r²SCAN+rVV10 run on NaBa2CeS4 (P2/m, #10) finished: conduction-band effective mass along the [101] axis = 0.39 m_e, electron m* (∥ b) = 0.43 m_e, conduction-band effective mass along the [10−1] axis = 2.8 m_e